DFT results

According to r²SCAN, MoVSe4 in P-6m2, #187 has a largest spin moment on one atom of 1.117 μB. At the LDA level, K2BaMnBr6 in P-3m1, #164 shows a largest spin moment on one atom of 4.265 μB. According to PBEsol+SOC, TiMnSn2O8 in Immm, #71 has a largest spin moment on one atom of 2.712 μB and a largest orbital moment on one atom, in size of 0.027 μB. At the LDA+SOC level, BaIrF6 in R-3m, #166 shows a largest spin moment on one atom of 0.358 μB and a largest orbital moment on one atom, in size of 0.545 μB.